DFT results

| Crystal | Symmetry | Functional | Electronic DOS in a window of about ±0.2 eV centered on the Fermi energy [states/eV per atom] | Mean magnitude of the group velocity on the Fermi surface [10⁵ m/s] |
|---|---|---|---|---|
| Ti2SiN | R3m, rhombohedral | HSE | 0.230 | 7.145 |